Computed values

When the gas-phase dissociative electron attachment e⁻ + InMe2(PH3) → InMe(PH3)⁻ + CH3 is calculated with CCSD(T)//ωB97X-D3(BJ) (remark: not checked against measurements), the thermochemical threshold energy at 0 K is 1.07 eV.

We ran optB88-vdW//r²SCAN+rVV10 on the reaction [C2H3O2]* + MoO2Br2 → Br* + [C2H3O2]MoO2Br at a full inhibitor layer of acetic acid (bound by AcOH + OH* → C2H3O2* + H2O; 3.4 per nm²) on amorphous SiO2 with 4.1 OH/nm² (1.45 nm² cell) (remark: not checked against measurements; one patch of a glass that a learned potential made; the slab has a lower form) and found that its reaction energy (from the separated reactants to the separated products) is 0.79 eV.

When tetragonal YCu2Ge2 [I4/mmm, tetragonal] (r2SCAN structure) is calculated with HSE06, the product ρλ of resistivity and mean free path (constant mean free path, along a) is 18.7 ×10⁻¹⁶ Ω m², the product ρλ of resistivity and mean free path (constant mean free path, along c) is 18.2 ×10⁻¹⁶ Ω m² and the product ρλ of resistivity and mean free path (constant mean free path, from the conductivity's mean over directions) is 18.5 ×10⁻¹⁶ Ω m².

We ran r²SCAN ΔSCF on an O atom (bonded to 3 Hf at 2.07 to 2.23 Å and 1 La at 2.30 Å; bonded to the added La; 4.8 Å into the monoclinic HfO2(010) from the electrode's outer plane) at La on Hf's site (3.0 Å into the monoclinic HfO2(010) from the electrode's outer plane) in a stack of TiN(001)/monoclinic HfO2(010)/TiN(001) capacitor with excess oxygen (7.5 atoms/nm²) (remark: atoms' shifts narrowly missed their lab check; one small model of the interface; includes a wider rearrangement of the stack) and found that its core-level O 1s binding-energy shift (relative to the same atom without the defect) is -0.91 eV.

When a random distribution of interstitial hydrogen in cubic nickel monoaluminide [Pm-3m, cubic] (11.8 per 100 lattice sites) is calculated with PBEsol, the density of states at the Fermi level is 0.31 states/(eV atom).

We ran r²SCAN+rVV10 on the etch step (*N)2(*NH)SiF + NH3(g) → (*N)2SiF(NH2)···*NH2 (NH3 adding across the Si-N back bond (to *NH)) on β-Si3N4(0001) with 6.0 NH2 and 6.0 NH per nm² (1.50 nm² cell) and found that its length of the new Si-N bond in the product is 1.79 Å and its length of the new N-H bond in the product is 1.03 Å.

We ran detailed balance with unit sticking on r²SCAN+rVV10//rev-vdW-DF2 on H2 adsorbed on the Si-terminated TiSi(210) surface (b < c < a) (remark: the same calculation in rev-vdW-DF2 missed its lab check on binding energies) and found that its log10 of the desorption rate constant in s⁻¹ (200 °C) is 11.0, its log10 of the desorption rate constant in s⁻¹ (300 °C) is 11.5 and its log10 of the desorption rate constant in s⁻¹ (400 °C) is 12.0.

We ran r2SCAN on an O atom (bonded to 3 Ga; 2.73 Å from the defect) at interstitial H (charge -1; as a hydroxyl; nearest metals In at 2.6 Å, Ga at 2.6 Å, In at 2.6 Å, Ga at 2.9 Å and Ga at 3.3 Å) in amorphous InGaZnO_x (In/Ga/Zn molar ratio 1/2/1) (remark: such values missed their lab check; a learned potential made the glass; metals trap two of the electrons, and in HSE06 such forms are almost never as stable as charge +1; includes a lasting rearrangement of the glass) and found that its quadrupole coupling C_Q of ¹⁷O is 5.86 MHz and its field-gradient asymmetry η is 0.44.

We ran HSE06 on r²SCAN geometries on Si substituting for Ga at the As core of a 30° Shockley partial in cubic gallium(III) arsenide [F-43m, cubic] (Burgers vector 1/6⟨112⟩, line along ⟨110⟩, glide plane (111), core structure: glide set, with its core atoms paired along the line, one defect per 16.0 Å of line) (remark: the same calculation in r2SCAN missed its lab check in Si; includes the potential of a charged line, which depends on the cell) and found that its binding energy to the dislocation (positive if they attract, Fermi level 0.12 eV above the valence band) is 0.08 eV and its binding energy to the dislocation (positive if they attract, Fermi level 0.93 eV above the valence band) is 0.57 eV.

We ran r2SCAN on F interstitial defect in a low-density amorphous InGaZnO4 network (4.75 g cm⁻³) (at a site where it rests at charge -1 as a fluoride ion, with F bonded to In at 2.09 Å, In at 2.26 Å, Fermi level at the conduction band minimum, against ½F2) (remark: a learned potential made the glass; not checked against measurements; one site in one model) and found that its formation energy (charge -1) is -3.59 eV.

When the reaction Si-H* + aniline → Si-NHPh* + H2 on H-covered Si0.5Ge0.5(100)-(2×1) in which both atoms of every dimer carry one H each (1.22 nm² cell, gas at 10 Pa) is calculated with transition-state theory on optB88-vdW//r²SCAN+rVV10 (remark: r2SCAN+rVV10 missed its lab check on sticking probabilities; one random arrangement of the alloy), the Arrhenius activation energy of the reaction from the adsorbed state (250 °C) is 1.49 eV, the log10 of the rate constant of the reaction from the adsorbed state in s⁻¹ (250 °C) is -2.8, the log10 of the reverse rate constant in s⁻¹ (250 °C) is -6.5 and the log10 of the reaction probability per collision (250 °C) is -15.1.

When splitting of CH2CC* into co-products CH2* and C2* on the (111) face of copper is calculated with harmonic transition-state theory on r²SCAN+rVV10//rev-vdW-DF2 (remark: the same calculation in rev-vdW-DF2 missed its lab check on barriers), the log10 of the forward rate constant in s⁻¹ (200 °C) is -7.7, the log10 of the forward rate constant in s⁻¹ (300 °C) is -4.1, the log10 of the forward rate constant in s⁻¹ (400 °C) is -1.6 and the log10 of the backward rate constant in s⁻¹ (300 °C, per site at unit coverages) is 5.6.

We ran harmonic transition-state theory on rev-vdW-DF2 on SiBr2I* dissociation into SiBr2* and I* on the Si-terminated C49-TiSi2(021) surface (a < c < b) (remark: this method missed its lab check on barriers; a lower path, on which other bonds change too, may exist; the barrier may be far too high, as the path may not begin at the reactant's lowest pose) and found that its log10 of the backward rate constant in s⁻¹ (300 °C, per site at unit coverages) is 3.5.

When a single water molecule incorporated molecularly or as two hydroxyl groups in amorphous indium gallium zinc oxide (In:Ga:Zn = 3:1:1) (charge 0, as two hydroxyls, with O bonded to In at 2.15 Å, In at 2.18 Å, Zn at 2.24 Å, and O bonded to In at 2.12 Å, In at 2.29 Å) is calculated with r2SCAN (remark: a learned potential made the glass), the highest harmonic wavenumber of the defect's atoms, with the host held is 3575 cm-1 and the mean Bader charge of that O is -1.27 e.

When a proton bound to oxygen at the 180-degree domain wall on (010) in polar orthorhombic (Pca21) HfO2 (with the tetragonal pattern reversed and the polar layers in register, which is locally Pbca, charge +1, defect at (0.25, 0.25, 0.25) of the non-polar parent's cell, 4-fold O site, one defect per 53 Å² of wall, wall moving with oxygen crossing the cation plane) is calculated with r²SCAN+rVV10 (remark: not checked against measurements), the barrier for the same area of wall without the defect is 0.826 eV.

We ran PBEsol ΔSCF on r²SCAN+rVV10 geometries on a C atom (bonded to H and 2 C, and to Co of the surface; one of 2 alike) of intact adsorbed CpH on bare CoSi2(111), ending in a Si-Co-Si trilayer (coverage 0.91 per nm²) (remark: its lab check passed, but had no case like this) and found that its core-level C 1s binding energy (from the Fermi level, calibrated to one measured line) is 284.15 eV.